Calculations on Ag substituting for Rh in Y3IrRhPtZn3 [P3] (1 in 6) with r²SCAN+rVV10 yield a substitutional energy of 1.12 eV.